Simulation summary

Calculations on tetragonal La₄Ru (space group I4₁/amd) with r2SCAN yield a magnetization M of 0.0 μB per atom.